First-principles data

We ran transition-state theory on PBEsol with r2SCAN+rVV10's prefactor on a single Mo adatom on one layer of pseudomorphic Rh on Ru(0001) (remark: not checked against measurements; the added element's arrangement is assumed) and found that its jump rate per path along the easiest diffusion direction at 25 °C is 3800 s⁻¹, its jump rate per path along the easiest diffusion direction at 100 °C is 240000 s⁻¹, its jump rate per path along the easiest diffusion direction at 250 °C is 2.8e+07 s⁻¹ and its jump rate per path along the easiest diffusion direction at 400 °C is 3.8e+08 s⁻¹.
When a single H adatom on Cu(100) is calculated with transition-state theory on RPBE with r2SCAN+rVV10's prefactor (remark: the same calculation in r2SCAN+rVV10 missed its lab check on barriers; only a scale, as the barrier is under 3 kT), the jump rate per path along the easiest diffusion direction at 100 °C is 1.6e+11 s⁻¹, the jump rate per path along the easiest diffusion direction at 250 °C is 4.8e+11 s⁻¹ and the jump rate per path along the easiest diffusion direction at 400 °C is 8.7e+11 s⁻¹.